Simulation summary

At the r2SCAN meta-GGA level, BiNi2Te (space group P-6m2) shows a worst-axis ρ0λ of 12.7 ×10⁻¹⁶ Ω m². At the r2SCAN+rVV10 level, Sb4SeSn5 (space group I4/mmm) shows a worst-axis ρ0λ of 15.6 ×10⁻¹⁶ Ω m². At the r2SCAN meta-GGA level, Bi6GeTi10 (space group P-31m) shows a worst-axis ρ0λ of 38.0 ×10⁻¹⁶ Ω m² and a current spin polarisation P of -4 %. At the r2SCAN meta-GGA level, Ag8Te (space group I4/mmm) shows a worst-axis ρ0λ of 18.1 ×10⁻¹⁶ Ω m².